We ran rev-vdW-DF2 on r2SCAN+rVV10 geometries on the reaction Hf-O + H2S → Hf-SH + H-O of one molecule with one Hf-O bond in HfO$_2$ in the amorphous state (at one 2.01 Å bond picked as typical, with the attacked Hf bonded to 5 O, and the leaving O to 3 Hf at angles of 104° and 137° to the bond) (remark: the same calculation in r2SCAN+rVV10 missed its lab check on reaction energies; a learned potential made the glass; other bonds change too; the search is unsure in glasses with a metal; the attacked bond doesn't fully break) and found that its ΔE$_r$ with respect to the isolated gas molecule and the empty glass host (exothermic if < 0) is 2.62 eV.
We ran LAK on r2SCAN geometries on an In atom (bonded to 5 O; 3.84 Å from the defect) at an O vacancy with one H 2.1 Å away (charge -1; as H on metal; the missing O was bonded to 2 In and 2 Zn; the metals nearest to the vacant site are Zn at 1.7 Å, In at 2.0 Å, Zn at 2.3 Å, In at 2.6 Å and Zn at 2.6 Å) in In-Zn-O in the amorphous phase (In:Zn at. ratio 1:3) (remark: such values missed their lab check, which had only other elements; a learned potential made the glass; it may ionize in a larger cell; metals trap two of the electrons, and in HSE06 such forms are almost never as stable as charge +1) and found that its ¹¹⁵In NQCC (C_Q) is -128 MHz.
We ran r2SCAN ΔSCF on a Zn atom (neighbours O at 1.97, 2.05, 2.17 and 2.49 Å; H at 1.63 Å; nearest metal Ga at 2.90 Å; 1.63 Å from the defect) at an O vacancy with one H 2.5 Å away (charge -1; as H on metal; the missing O was bonded to 1 Ga and 2 Zn; the metals nearest to the vacant site are Ga at 1.6 Å, Zn at 1.7 Å, Zn at 2.2 Å, Ga at 2.9 Å and Ga at 3.3 Å) in Ga-Zn-O in the amorphous phase (Ga:Zn at. ratio 1:1) (remark: not checked against measurements; a learned potential made the glass; metals trap two of the electrons; without the cell's charged background, about 0.2 eV higher per unit of positive charge) and found that its Zn 2p binding energy relative to the average for zinc in the defect-free film is -0.16 eV.
We ran r2SCAN meta-GGA on an N vacancy with added F near the interface of Al2O3 on GaN(0001) (0.9 Å into the GaN from interface 2, the N face, (000-1), of GaN against Al2O3) (remark: one site in one model; a lower state of another sort isn't counted; not checked against measurements) and found that its binding energy with respect to free atomic fluorine (positive if favorable) for a Fermi level at the GaN valence band edge is 6.25 eV.